DFT results

compound  space group  theory  remark  result  experiment
Na6SbPS8  No. 81  DFT-PBE  -  mean electronic relative permittivity 4.381; long-wavelength refractive index (mean over directions) 2.093  -
fluorite CaF2  -  DFT (LDA)  -  mean electronic relative permittivity 2.330; long-wavelength refractive index (mean over directions) 1.526; birefringence (extraordinary less ordinary index) 0.000  electronic permittivity 2.05, refractive index 1.434 (fluorspar, at 589 nm); CaF2 (Fm-3m): size of the birefringence 0.0025 (evaporated film, from columnar microstructure, optic axis normal to film)
La2ScAlO6  No. 8  DFT-PBEsol  -  mean electronic relative permittivity 3.955; long-wavelength refractive index (mean over directions) 1.989  -
Cd3ZnTe3S  No. 160  DFT-PBEsol  doubtful  mean electronic relative permittivity 9.410; long-wavelength refractive index (mean over directions) 3.068  -